First-principles data

We ran PET-MAD-S 1.6+D3(BJ) (machine-learned potential) on trigonal Sn3S5Se in P3m1 ((0001) biaxial strain, ε = +1.5%) and found that its volume per atom is 23.8 A^3/atom.
When orthorhombic ordered Zr0.25Hf0.25Ti0.5Si in Pmmm is calculated with PBEsol, the volume per atom is 15.7 A^3/atom.